DFT results

Within PET-OMat-S (machine-learned potential), tetragonal SrAg2GaSi (I4mm, no. 107) is found to have a bulk modulus K of 59 GPa.
Within PBEsol, rhombohedral NaAlSnPbO6 (R3, no. 146) is found to have a bulk modulus K of 130 GPa.
monoclinic InAlGaP2As (C2, no. 5) was studied in HSE06, where its bulk modulus K equals 77 GPa.
AuInBi (P3m1) was studied in PBEsol, where its bulk modulus K equals 73 GPa.
tetragonal TiMo2 (I4/mmm, no. 139) was studied in EAM (force field), where its bulk modulus K equals 201 GPa.
Within PBEsol, rhombohedral Co6Pd (R-3m, no. 166) is found to have a bulk modulus K of 232 GPa.
Within PET-OMat-S (machine-learned potential), ZnIn2SeS3 (Cm) is found to have a bulk modulus K of 38 GPa.
Within Stillinger-Weber (force field), monoclinic Zn3Cd5S8 (Pm, no. 6) is found to have a bulk modulus K of 68 GPa.
tetragonal Ti3Pd2 (P4/mmm, no. 123) was studied in MACE-MPA-0 (machine-learned potential), where its bulk modulus K equals 149 GPa.
Within PET-OMat-S (machine-learned potential), MnAu6Cd2 (C2/m) (remark: not the ground state) is found to have a bulk modulus K of 106 GPa.
monoclinic Cs2CdSbH (P2_1/m, no. 11) was studied in PET-OMat-S (machine-learned potential), where its bulk modulus K equals 11 GPa.
rhombohedral NbSn2S6 (R-3, no. 148) was studied in rVV10, where its bulk modulus K equals 37 GPa.